r2SCAN meta-GGA gives a vanadium atom occupying a Li lattice site in trigonal LiNbO3 (remark: this charge state isn't settled) a Bader charge of the V atom in charge state +4 of 2.37 e, a Bader charge of the V atom in charge state +3 of 2.21 e, a Bader charge of the V atom in charge state +2 of 1.96 e, a Bader charge of the V atom in charge state +1 of 1.72 e and a Bader charge of the V atom in charge state -2 of 1.56 e.